First-principles data

an O vacancy with added S near the interface of orthorhombic Hf0.5Zr0.5O2(100) on amorphous SiO2, 0.7 Å into the orthorhombic Hf0.5Zr0.5O2 from interface 1
functional: r²SCAN
remark: one site in one model; the defect moves or rebonds away from this site; includes a wider rearrangement of the stack; the same calculation in HSE06 missed its lab check
transition level above valence band of orthorhombic Hf0.5Zr0.5O2 (+6/+2): 1.20 eV